According to PBEsol, Br substituting for S (next to 2 Sn and 1 Zr) in a sheet of ZrSnS2Te2 (1 in 12) has a computed energy of the lowest unoccupied state relative to the highest occupied state of 0.000 eV.
At the HSE06 level, iridium at the ruthenium position in Ba2LaRuO6 (#2) (1 in 4) (remark: not the ground state) shows a computed energy of the lowest unoccupied state relative to the highest occupied state of 1.235 eV, a net spin magnetisation per cell of 11 Bohr magnetons and a max. atomic spin moment ms of 1.898 Bohr magnetons.
At the optB86b-vdW level, a neutral vacancy on the chlorine sublattice in ReOCl4 (#79) (30-atom cell) shows a computed energy of the lowest unoccupied state relative to the highest occupied state of 0.210 eV.
According to DD-r²SCANH, Ge substituting for B in KBO2 (R-3c) (1 in 12) has a computed energy of the lowest unoccupied state relative to the highest occupied state of 5.092 eV, a net spin magnetisation per cell of 1 Bohr magnetons and a max. atomic spin moment ms of 0.298 Bohr magnetons.
At the HSE06+D3(BJ) level, a neutral vacancy on the antimony sublattice (site 5 of 5) in BiSb5Se2Te7 (#156) (45-atom cell) shows a computed energy of the lowest unoccupied state relative to the highest occupied state of 0.000 eV.
At the HSE06 level, Bi substituting for Ca (9-fold site) in Ca3Mg2Cu2As4 (P-3m1) (1 in 9) shows a computed energy of the lowest unoccupied state relative to the highest occupied state of 0.000 eV.
At the r²SCAN+D3(BJ)-ATM level, As substituting for S in Hg3SSeTe (Imm2) (1 in 5) shows a computed energy of the lowest unoccupied state relative to the highest occupied state of 0.000 eV.
According to HSE06, a neutral molybdenum interstitial in CaMo6Te6 (#174) (26-atom cell) (remark: doubtful: the moment doesn't fit the electron count, so bands are partly filled on this k-mesh) has a computed energy of the lowest unoccupied state relative to the highest occupied state of 0.000 eV, a net spin magnetisation per cell of 3.75 Bohr magnetons and a max. atomic spin moment ms of 3.642 Bohr magnetons.
According to HSE06, CsRb2IrO4 (#119) has a computed energy of the lowest unoccupied state relative to the highest occupied state of 1.572 eV and a max. atomic spin moment ms of 0.972 Bohr magnetons.
At the LDA level, Ga7P2Sb5 (#8) shows a computed energy of the lowest unoccupied state relative to the highest occupied state of 0.000 eV.
At the HSEsol level, the neutral copper interstitial in ordered ZnS0.25Se0.75 (#156) (32-atom cell) shows a computed energy of the lowest unoccupied state relative to the highest occupied state of 0.000 eV.
According to HSE06, arsenic at the tellurium position (site 2 of 2) in ordered CdS0.25Te0.75 (#38) (1 in 12) (remark: doubtful: a missing or small moment may come from starting with too little spin, or none) has a computed energy of the lowest unoccupied state relative to the highest occupied state of 0.000 eV.
According to LDA, S substituting for P (site 2 of 3) in In6P5As (P-4m2) (1 in 10) has a computed energy of the lowest unoccupied state relative to the highest occupied state of 0.000 eV.
According to PBE0, Pt substituting for Au in Rb2AuBi (Cmcm) (1 in 8) has a computed energy of the lowest unoccupied state relative to the highest occupied state of 1.181 eV, a net spin magnetisation per cell of 1 Bohr magnetons and a max. atomic spin moment ms of 0.289 Bohr magnetons.
At the HSE06+SOC level, the neutral hydrogen interstitial in LiCl (#194) (48-atom cell) shows a computed energy of the lowest unoccupied state relative to the highest occupied state of 3.507 eV, a net spin magnetisation per cell of 1 Bohr magnetons, a max. atomic spin moment ms of 0.337 Bohr magnetons and a maximum absolute site-resolved orbital moment m_orb of 0.000 Bohr magnetons.
According to HSE06, arsenic at the palladium position in pyrite-type PdN2 (#205) (6.25% As) (remark: doubtful: a missing or small moment may come from starting with too little spin, or none) has a computed energy of the lowest unoccupied state relative to the highest occupied state of 0.000 eV.
According to DD-PBE0, Ga substituting for Ti in pyrochlore Lu2Ti2O7 (Fd-3m) (1 in 8) has a computed energy of the lowest unoccupied state relative to the highest occupied state of 0.000 eV, a net spin magnetisation per cell of 1 Bohr magnetons and a max. atomic spin moment ms of 0.090 Bohr magnetons.
According to optB86b-vdW+U, the neutral hydrogen interstitial in bixbyite Mn2O3 (#206) (40-atom cell) has a computed energy of the lowest unoccupied state relative to the highest occupied state of 0.000 eV.
At the TM level, a neutral vacancy on the germanium sublattice in ordered Sn0.5Ge2Si0.5N4 (#82) (28-atom cell) shows a computed energy of the lowest unoccupied state relative to the highest occupied state of 0.295 eV.
According to DD-r²SCANH, arsenic at the sulfur position (site 2 of 2) in SeS (#19) (1 in 16) has a computed energy of the lowest unoccupied state relative to the highest occupied state of 1.274 eV, a net spin magnetisation per cell of 1 Bohr magnetons and a max. atomic spin moment ms of 0.305 Bohr magnetons.
At the HSE06 level, chlorine at the tellurium position in Hg3Se2Te (#9) (1 in 6) shows a computed energy of the lowest unoccupied state relative to the highest occupied state of 0.000 eV.
At the PBEsol level, Br substituting for Te (site 3 of 3) in Sn2Ge2SeTe3 (Cm) (8.33% Br) shows a computed energy of the lowest unoccupied state relative to the highest occupied state of 0.000 eV and a computed largest Eg near the Fermi energy of 0.250 eV.
According to HSE06, a neutral Pb-on-Se antisite (site 2 of 2) in Pb7Se4Te3 (Immm) (28-atom cell) has a computed energy of the lowest unoccupied state relative to the highest occupied state of 0.000 eV.
According to PBEsol, indium at the silver position in 2H delafossite AgAlO2 (25% In) has a computed energy of the lowest unoccupied state relative to the highest occupied state of 0.078 eV.